{"compound": "AgCr₃O₈", "space_group": "No. 12", "method": "r2SCAN meta-GGA", "bulk modulus [GPa]": 54}